First-principles data

compound	symmetry	case	method	volume [Å³ per atom]
SrCa₃Sn₂O₈	Pm	-	r2SCAN	13.5
Cd₄Zn₃S₆Se	R3m	under 3 GPa	r²SCAN+D3(BJ)	21.9
AgAl₄	R-3m	ε_[11-20] = +2%, uniaxial	r2SCAN	16.4
Ga₂AlAs₃	P6₃mc	-	PBEsol	22.7